DFT results

Cu3CaGe (Cmcm) by r2SCAN -> Cu–Ge nearest-neighbor distance 2.39 Å, Ca–Ge nearest-neighbor distance 3.07 Å
V4W5 (C2/m) by r2SCAN -> V–W nearest-neighbor distance 2.65 Å
Eu2ZnVO2S2 (P3m1) by r2SCAN -> Zn–O nearest-neighbor distance 1.89 Å, V–O nearest-neighbor distance 1.92 Å, Eu–O nearest-neighbor distance 2.34 Å, Zn–S nearest-neighbor distance 2.39 Å, V–S nearest-neighbor distance 2.45 Å
C18H14Cl4N2O6 (P-1) by r2SCAN+rVV10 -> H–O nearest-neighbor distance 0.97 Å, H–N nearest-neighbor distance 1.07 Å, C–H nearest-neighbor distance 1.08 Å, C–O nearest-neighbor distance 1.25 Å, nearest-neighbour spacing d(C–C) 1.38 Å, C–Cl nearest-neighbor distance 1.72 Å
Au2EuBaAs2 (P-3m1) by r2SCAN+rVV10 -> Au–As nearest-neighbor distance 2.60 Å, Eu–Au nearest-neighbor distance 3.24 Å, Ba–As nearest-neighbor distance 3.45 Å
K3Ni2AsO6 (C2/m) by r2SCAN+U -> As–O nearest-neighbor distance 1.88 Å, Ni–O nearest-neighbor distance 2.11 Å, K–O nearest-neighbor distance 2.58 Å
lutetium vanadate (LuVO4) (Cmcm) by r2SCAN -> V–O nearest-neighbor distance 1.67 Å, Lu–O nearest-neighbor distance 2.19 Å
SnIrBa2N (P4/mmm) by r2SCAN+rVV10 -> Ir–N nearest-neighbor distance 1.86 Å, Ba–N nearest-neighbor distance 3.01 Å, Ba–Sn nearest-neighbor distance 3.54 Å
Mg11Y3 (Immm) by r2SCAN -> nearest-neighbour spacing d(Mg–Mg) 2.87 Å, Y–Mg nearest-neighbor distance 3.28 Å
Ba2Ag4Zn3Al (P-4m2) by r2SCAN -> Ag–Al nearest-neighbor distance 2.68 Å, Ag–Zn nearest-neighbor distance 2.68 Å, Ba–Ag nearest-neighbor distance 3.50 Å
CrPdPt2 (P4/mmm) by r2SCAN -> Cr–Pt nearest-neighbor distance 2.66 Å, nearest-neighbour spacing d(Pd–Pd) 2.74 Å
Sr3Ca12Ag (P4/mmm) by r2SCAN -> Ca–Ag nearest-neighbor distance 3.50 Å, nearest-neighbour spacing d(Ca–Ca) 3.50 Å, Sr–Ca nearest-neighbor distance 3.99 Å
RbAg3Te2 (C2/m) by r2SCAN+rVV10 -> Ag–Te nearest-neighbor distance 2.74 Å, Rb–Te nearest-neighbor distance 3.67 Å
RhRu5Ta4 (C2/m) by r2SCAN -> Ta–Ru nearest-neighbor distance 2.61 Å, Ta–Rh nearest-neighbor distance 2.67 Å
C26H28O4 (P-1) by r2SCAN+rVV10 -> C–H nearest-neighbor distance 1.08 Å, nearest-neighbour spacing d(C–C) 1.35 Å, C–O nearest-neighbor distance 1.42 Å
Ga4Sr7Ba3 (C2/m) by r2SCAN -> Sr–Ga nearest-neighbor distance 3.24 Å, Ba–Ga nearest-neighbor distance 3.68 Å